When an In atom (bonded to 6 O at 2.07 to 2.56 Å) in amorphous indium zinc oxide with an atomic In:Zn ratio of 2:1 (defect-free, quenched sample 2) is calculated with r²SCAN with semicore states (remark: such values missed their lab check, which had only other elements; a learned potential made the glass), the ¹¹⁵In NMR quadrupolar coupling parameter C_Q is 297 MHz.